Sc3P2Bi in P63/mmc, neutral scandium-on-bismuth antisite, 36 atoms per supercell / HISS / N(E) within ~0.4 eV of E_F 0.355 states/eV per atom
U2Rh2In in P4/mbm / PBEsol / N(E) within ~0.4 eV of E_F 2.243 states/eV per atom / DOS spin polarization near E_F 49.65 % / maximum local spin moment 1.218 μB